Compound  Space group  Method  Density [g/cm³]  Energy above competing phases [meV/atom]  Cohesive energy [eV/atom]  States at Fermi level [per eV per atom]
Cu$_3$AsTe$_3$Se  R3m, no. 160  r²SCAN  5.98  32  3.06  0.40